tetragonal AuSbSn in No. 129
functional: r2SCAN+SOC
DOS within ~0.2 eV of E$_F$: 0.427 states/eV per atom

orthorhombic Al$_5$SbAs$_4$ in No. 71
functional: r2SCAN meta-GGA
DOS within ~0.2 eV of E$_F$: 0.307 states/eV per atom

Cu3Au-type Ni$_3$In, -1.2% uniaxial strain along [001]
functional: DFT-LDA
DOS within ~0.2 eV of E$_F$: 1.162 states/eV per atom
mean Fermi velocity ⟨v$_F$⟩: 2.141 10⁵ m/s
spin polarisation in the vicinity of the Fermi level: -39.45 %
largest local spin magnetic moment μ$_{spin}$: 0.227 Bohr magnetons

C15 NbCo$_2$ in No. 227, +1% biaxial strain in the (001) plane
functional: BLYP
DOS within ~0.2 eV of E$_F$: 1.774 states/eV per atom
ΔE vs. the undeformed cell: 2.416 meV/atom
mean in-plane stress σ$_∥$ (positive = tensile): 2.927 GPa

Ti3W5 in I-4m2
functional: HSE06 hybrid DFT
DOS within ~0.2 eV of E$_F$: 0.836 states/eV per atom

cubic CuZnBi in No. 216
functional: TASK
DOS within ~0.2 eV of E$_F$: 0.267 states/eV per atom
mean Fermi velocity ⟨v$_F$⟩: 11.22 10⁵ m/s

Cu2SnTe3 in Imm2
functional: SCAN
DOS within ~0.2 eV of E$_F$: 0.108 states/eV per atom

tetragonal MoNi$_2$Al in No. 123
functional: WC
DOS within ~0.2 eV of E$_F$: 0.778 states/eV per atom
mean Fermi velocity ⟨v$_F$⟩: 3.806 10⁵ m/s

SnSe in Fmm2, at 4 GPa
functional: DFT-LDA
DOS within ~0.2 eV of E$_F$: 0.208 states/eV per atom
mean Fermi velocity ⟨v$_F$⟩: 5.126 10⁵ m/s

tetragonal Sr$_4$ZnAl in No. 123
functional: r2SCAN meta-GGA
remark: doubtful
DOS within ~0.2 eV of E$_F$: 0.749 states/eV per atom

B2 MnZn in Pm-3m, on the lattice of MnAl
functional: DFT (PBEsol)
DOS within ~0.2 eV of E$_F$: 0.545 states/eV per atom
mean Fermi velocity ⟨v$_F$⟩: 2.960 10⁵ m/s
spin polarisation in the vicinity of the Fermi level: -60.96 %
largest local spin magnetic moment μ$_{spin}$: 2.750 Bohr magnetons
measured: unstrained Mn0.50Zn0.50 (alloy, β1, CsCl type, Pm-3m): ordered moment = 3.4 μB (for Mn, canted, total Mn moment, neutron diffraction)

orthorhombic AgMg$_3$Zn$_2$ in No. 38
functional: vdW-DF3-opt2
DOS within ~0.2 eV of E$_F$: 0.265 states/eV per atom

PbSn in Pmma
functional: r2SCAN meta-GGA
DOS within ~0.2 eV of E$_F$: 0.164 states/eV per atom
mean Fermi velocity ⟨v$_F$⟩: 6.617 10⁵ m/s

orthorhombic TiRuGa in No. 74, on the lattice of ScRuGa
functional: DFT-LDA
DOS within ~0.2 eV of E$_F$: 1.212 states/eV per atom

rhombohedral Ga$_3$Al$_2$N$_2$Sb$_3$ in No. 160
functional: HSE06 hybrid DFT
DOS within ~0.2 eV of E$_F$: 0.156 states/eV per atom

trigonal ScGe$_2$GaSe$_5$ in No. 156
functional: DFT-LDA
DOS within ~0.2 eV of E$_F$: 0.316 states/eV per atom